crystal & space group & lab value & functional & remark & formation energy [eV/atom] \\
\hline
trigonal CGeSn$_4$ & P3m1, No. 156 & - & r²SCAN & - & 0.77 \\
BaSc2HfO6 & R32 & - & r2SCAN+rVV10 & doubtful: it includes the strain energy of another functional's geometry & -3.57 \\
trigonal CdCo$_2$O$_{10}$Zn$_7$ & P3m1, No. 156 & - & PBE+U & - & -1.62 \\
HfV & P-6m2 & - & PBE & doubtful: it includes the strain energy of another functional's geometry & 0.38 \\
hexagonal AlC$_4$SiTi$_6$ & P$\bar{6}$m2, No. 187 & - & SCAN & doubtful: it includes the strain energy of another functional's geometry & -0.93 \\
HfZrSi4 & P2/c & - & PBEsol & - & -0.64 \\
cubic InLaLi$_2$ & Fm$\bar{3}$m, No. 225 & - & MACE-MPA-0 (machine-learned potential) & - & -0.33 \\
tetragonal hafnium germanate & I$\bar{4}$m2, No. 119 & - & SevenNet-l3i5 (machine-learned potential) & - & -2.48 \\
rutile tungsten(IV) oxide & P4$_2$/mnm, No. 136 & WO2 (P21/c): formation enthalpy -589.9 kJ/mol (298 K) & PBE & doubtful: it includes the strain energy of another functional's geometry & -1.91 \\
LaRuFe2O6 & R3 & - & PBEsol & - & -1.66 \\
rhombohedral Ge$_2$SSe$_3$Sn$_2$ & R$\bar{3}$m, No. 166 & - & SCAN & - & -0.26 \\
orthorhombic Cl$_5$Hf$_2$SiSr$_2$ & Immm, No. 71 & - & PBE & doubtful: it includes the strain energy of another functional's geometry & -1.53 \\
monoclinic HfS$_4$Ti & Pc, No. 7 & - & PBEsol & - & -1.34 \\
rhombohedral Cu$_3$NbSSe$_3$ & R3m, No. 160 & - & PBEsol & - & -0.53 \\
monoclinic NbSn$_2$Te$_8$V & P2/m, No. 10 & - & PET-OMat-S (machine-learned potential) & doubtful: it includes the strain energy of another functional's geometry & -0.17 \\
tetragonal Fe$_3$Pd$_3$Pt$_2$ & P$\bar{4}$m2, No. 115 & - & PET-OMat-S (machine-learned potential) & - & -0.13 \\
Al2NP & R3m & - & LDA & - & -0.85 \\
tetragonal HgPbS$_2$ & P$\bar{4}$m2, No. 115 & - & PBE & - & -0.22 \\
MgCuP & Pnma & - & PBE & - & -0.45 \\
SnGeS2 & R-3m & - & PET-MAD-S 1.6 (machine-learned potential) & - & -0.29 \\
wurtzite magnesium telluride & P6$_3$mc, No. 186 & formation enthalpy -209.3 kJ/mol, or -1.085 eV/atom (wurtzite, 298 K) & PET-OMat-S (machine-learned potential) & - & -0.88 \\
monoclinic Hf$_2$SSe$_3$ & Cm, No. 8 & - & PET-OMat-S (machine-learned potential) & doubtful: it includes the strain energy of another functional's geometry & -1.39 \\
tetragonal Hf$_2$Se$_8$SnZr & I$\bar{4}$2m, No. 121 & - & SevenNet-0+D3(BJ) (machine-learned potential) & - & -1.00 \\
La2ZnZrO6 & R-3 & - & LDA & - & -3.29 \\
monoclinic GeNiPtSi & P2$_1$/m, No. 11 & - & PBE & doubtful: it includes the strain energy of another functional's geometry & -0.48 \\
orthorhombic silver copper selenide & Cmcm, No. 63 & - & PBEsol & - & -0.01 \\
K5AgS3 & P-62m & - & LDA & - & -0.92 \\
HfSnSO & P3m1 & - & SevenNet-0 (machine-learned potential) & doubtful: it relaxed to a cell whose proportions differ from the given one's by over 8% & -1.58 \\
orthorhombic AgAlCu & Pmmm, No. 47 & - & r²SCAN & doubtful: it includes the strain energy of another functional's geometry & 0.29 \\
trigonal Co$_2$NiSi$_6$ & P$\bar{3}$m1, No. 164 & - & r²SCAN & - & -0.43 \\
Pb2Sb2O5 & P-3m1 & - & PBEsol & doubtful: it includes the strain energy of another functional's geometry & -0.90 \\
trigonal MoReS$_8$W$_2$ & P3m1, No. 156 & - & PBE+D3(BJ) & - & -0.83 \\